Within r²SCAN+SOC, holes in barium strontium oxide (Ba3SrO4) (Cmmm, #65) is found to have a (S²σ/τ)_max at T = 300 K of 15 ×10¹⁰ W/(m K² s), a (S²σ/τ)_max at T = 600 K of 51 ×10¹⁰ W/(m K² s) and a (S²σ/τ)_max at T = 900 K of 85 ×10¹⁰ W/(m K² s).

Holes in magnesite (magnesium carbonate) was studied in r²SCAN+SOC, where its (S²σ/τ)_max at T = 300 K equals 45 ×10¹⁰ W/(m K² s), its (S²σ/τ)_max at T = 600 K equals 63 ×10¹⁰ W/(m K² s) and its (S²σ/τ)_max at T = 900 K equals 67 ×10¹⁰ W/(m K² s).